Zn2SeS(11-20) (space group P3m1), film thickness 5.8 Å | DFT (PBE) | calculated lowest direct band-gap energy E_dir 2.945 eV
Ge3Si3C2 (space group P3m1), Sn(Ge) defect (next to 1 Ge and 3 Si), 1 out of 12 | DFT (PBE) | DOS within ~0.4 eV of E_F 0.181 states/eV per atom
silver subfluoride (Ag2F) (space group P-3m1), (11-20) face, film thickness 7.4 Å | DFT (PBEsol) | γ_surf 0.80 J/m²
B2 CdSc (space group Pm-3m) | PET-MAD-S 1.6 (machine-learned potential) | atomic volume 22.0 Å^3/atom